Simulation summary

formula, space group, system, method, remark, result
monoclinic BiCdSe2Br, C2/m, -, r2SCAN shifted to the HSE06 gap + spin-orbit coupling, -, refractive index at 589 nm (at 35° from c) 3.37; refractive index at 589 nm (at 35° from a) 4.21; refractive index at 589 nm (along b) 4.70
monoclinic Rb3FeSe4, C2, -, r2SCAN+rVV10, -, electron mass (at 21° from c) 6.0 m_e; electron mass (along b) 19 m_e
rock-salt terbium monoselenide, Fm-3m, -, r2SCAN meta-GGA, "metallic, and in good metals electrons carry most of the heat", bulk over shear modulus 2.49; longitudinal sound speed 4.05 km/s; transverse sound speed 2.07 km/s; mean sound speed 2.32 km/s; Debye temperature 239 K; minimum lattice thermal conductivity 0.55 W/(m K)
tetragonal Zr2Pd2Sn, P4/mbm, -, r2SCAN meta-GGA, -, states at the Fermi level 0.50 per eV per atom
hexagonal ScCoAl, P-62m, -, r2SCAN meta-GGA, -, nearest neighbours (Co–Al) 2.43 Å; nearest neighbours (Sc–Co) 2.70 Å
monoclinic Li4TlSbO6, C2, -, r2SCAN meta-GGA, -, mean Bader basin volume (Li) 3.2 Å³; mean Bader basin volume (Tl) 15.0 Å³; mean Bader basin volume (Sb) 8.8 Å³; mean Bader basin volume (O) 14.8 Å³
hexagonal Cu7P12S9Cl7, P6_3mc, -, r2SCAN meta-GGA, -, electron mass (along c) 1.0 m_e
cubic Fr2YInI6, Fm-3m, -, r2SCAN+rVV10, -, "electrons per atom (filled shells, Y 4d) 1.8; electrons per atom (filled shells, In 5s) 1.9; band centre from the valence band top (filled shells, In 5s) -2.72 eV; electrons per atom (filled shells, In 5p) 1.1; electrons per atom (filled shells, I 5p) 5.4; band centre from the valence band top (filled shells, I 5p) -2.23 eV"
Y3Pt12Sn, P4/mmm, -, r2SCAN meta-GGA, -, permittivity at 633 nm (ε1) 15; permittivity at 633 nm (ε2) 25
trigonal La3CO2, P-3m1, -, r2SCAN meta-GGA, -, wavelength (dip in reflectance) 480 nm; reflectance (dip in reflectance) 16 %
T′-La2PdO4, I4/mmm, -, HSE06 hybrid DFT, -, calculated least direct gap 1.33 eV; calculated band gap with spin-orbit coupling 0.56 eV; calculated least direct gap with spin-orbit coupling 1.32 eV
hexagonal TbCo4B, P6/mmm, -, r2SCAN meta-GGA, -, width of hyperbolic range 0.00 eV; mean interband ε2 from 800 to 2500 nm 48
monoclinic Ba2Sr2CaTi5O15, Pm, -, r2SCAN meta-GGA, -, elastic constant (C46) -16.8 GPa
tetragonal Ni2Au2In, P4/mbm, -, r2SCAN meta-GGA, -, permittivity at 633 nm (ε1) -3.0; permittivity at 633 nm (ε2) 20
orthorhombic CuMg3O4, Cmmm, -, r2SCAN+U, -, field gradient Vzz (Cu) 22.7 ×10²¹ V/m²; field gradient's asymmetry (Cu) 0.10; quadrupole coupling size (Cu) 121 MHz; highest NQR line (Cu) 60.5 MHz
orthorhombic ZnNiO(AsO4), Pnma, -, HSE06 hybrid DFT, -, calculated band gap 1.9 eV
orthorhombic CaAu5Ga2, Immm, -, r2SCAN meta-GGA, -, states at the Fermi level 0.34 per eV per atom
monoclinic ZrAgAu, P2_1/m, -, r2SCAN meta-GGA, -, elastic constant (C46) 20.3 GPa
Ba3CaPd8, R3m, -, r2SCAN meta-GGA, -, permittivity at 633 nm (ε1) 3.0; permittivity at 633 nm (ε2) 23
orthorhombic MnPd4Ag, Pmmm, -, r2SCAN meta-GGA, -, mean Bader charge (Mn) 0.89 e; mean Bader charge (Pd) -0.26 e; mean Bader charge (Ag) 0.13 e
monoclinic Pd4Pt3Cu2, C2/m, -, r2SCAN meta-GGA, -, absorption of a small sphere in water (400 to 700 nm) 15 μm²/μm³; absorption of a small sphere in water (700 to 1350 nm) 2.5 μm²/μm³
LiUSn2S5, Cmc21, -, r2SCAN+rVV10, -, mean Bader charge (Li) 0.88 e; mean Bader charge (U) 2.15 e; mean Bader charge (Sn) 1.08 e; mean Bader charge (S) -1.04 e
Sr3NiIr2O9, P-3m1, 193Ir Mössbauer spectrum, r2SCAN meta-GGA, -, isomer shift against Ir metal (Ir) -0.25 mm/s
Ti2Ni4Cu3, P-3m1, -, r2SCAN meta-GGA, -, mean Bader basin volume (Ti) 9.2 Å³; mean Bader basin volume (Ni) 12.9 Å³; mean Bader basin volume (Cu) 12.1 Å³